{"formula": "tungstenite (WS2)", "sg": "P63/mmc, no. 194", "case": "Re(W)", "xc": "DD-RSH-CAM", "emission linewidth at 300 K for hole capture by the 0 charge state [eV]": 0.27}
{"formula": "Cl* on clean Ti(0001)", "case": "coverage of 0.84 nm⁻²", "xc": "r2SCAN+rVV10", "remark": "this method missed its lab check; the slab's magnetism is unchecked; the slab's magnetism is probably much exaggerated", "E_slab+ads − E_slab − E_ads,free [eV]": -5.21, "E_ads (vs. ½ Cl2) [eV]": -3.90}
{"formula": "reaction 5/4 [Al(N(CH3)2)3]2(g) + NiCp(NO)(g) + 1/10 H2(g) → NiAl(s) + 1/2 Al(N(CH3)2)3(g) + AlCp(g) + 3/5 HN(CH3)2(g) + 27/5 CH3NCH2(g) + NH3(g) + H2O(g)", "xc": "ωB97M(2) with measured sublimation enthalpies and rev-vdW-DF2's formation energy of the solid", "remark": "the same calculation in ωB97M-V missed its lab check", "reaction enthalpy at 298 K [eV]": 6.94}
{"formula": "AlMe3 adsorbed on hydroxylated tetragonal SrTiO3(001), SrO-ended, with 3.3 OH that bridge two Sr and 3.3 lattice OH per nm²", "case": "not dissociated, surface concentration 0.83E14 cm-2", "xc": "r2SCAN+rVV10", "remark": "not checked against measurements; the real surface's reconstruction is left out; the surface is metastable, as it has a lower form; a bond of the surface opens", "E(adsorbate/surface) − E(surface) − ½E(Al2Me6) [eV]": -2.07}